Computed values

Ca2FeO3Br (space group P4/nmm) was studied in HSE06+D3(BJ) (remark: not the ground state), where its maximum local spin moment equals 4.027 Bohr magnetons.
the CoTeO3(0 0 1) surface (space group Pnma) (7.9 Å thick film) was studied in r2SCAN (remark: not the ground state), where its maximum local spin moment equals 2.623 Bohr magnetons.
The (010) surface of UAg2Tl2Se4 (space group C2/m) (8.3 Å film) was studied in PBEsol, where its maximum local spin moment equals 2.107 Bohr magnetons.
the NiMoO4(1 1 0) surface (space group Cmcm) (14.1 Å thick film) was studied in r2SCAN+rVV10, where its maximum local spin moment equals 1.715 Bohr magnetons.
the V2TiO5(0 0 1) surface (space group Cmcm) (4.9 Å thick film) was studied in HSE06 (remark: doubtful: the result may have an error that comes from the set-up or the analysis), where its maximum local spin moment equals 1.469 Bohr magnetons.
Within HSE06, YbVO4 (space group I4_1/amd) is found to have a maximum local spin moment of 0.956 Bohr magnetons.
The (10-10) surface of Fe6Co5Ni (space group P-3m1) (3.4 Å film) was studied in PBEsol (remark: doubtful: the result may have an error that comes from the set-up or the analysis), where its maximum local spin moment equals 2.894 Bohr magnetons.
the VNbO4(0 0 1) surface (space group P2/c) (7.5 Å thick film) was studied in r2SCAN, where its maximum local spin moment equals 1.599 Bohr magnetons.
CuAl2O4 spinel was studied in HSE06, where its maximum local spin moment equals 0.823 Bohr magnetons.
Within PBEsol, CsAgRuCl6 (space group P312) is found to have a maximum local spin moment of 1.200 Bohr magnetons.
A neutral Ti-on-Bi antisite in TiBiSe2 (space group P-6m2) (36-atom cell) was studied in HSE06, where its maximum local spin moment equals 1.626 Bohr magnetons.
Nb on the Ti site in Ti2OF5 (space group Imm2) (on 1 of 8 sublattice sites) was studied in HISS (remark: doubtful: the cells may differ in a second way, such as a distortion that only some of them made, so their differences needn't come from the stated change), where its maximum local spin moment equals 0.774 Bohr magnetons.
Within r2SCAN, the K2AuCoO4(0 1 0) surface (space group Amm2) (6.6 Å thick film) is found to have a maximum local spin moment of 1.629 Bohr magnetons.
Within DD-RSH-CAM, a neutral H self-interstitial in AgCN4H4 (space group P-1) (40 atoms per supercell) (remark: doubtful: differences from other cells or methods may come from unequal k-meshes, smearings or other settings) is found to have a maximum local spin moment of 0.285 Bohr magnetons.
BaInVF6 (space group P3m1) was studied in HLE17, where its maximum local spin moment equals 2.012 Bohr magnetons.
Within HSE06, the neutral Te vacancy (site 2 of 2) in BaSrTe2 (space group R3m) (28 atoms per supercell) is found to have a maximum local spin moment of 0.000 Bohr magnetons.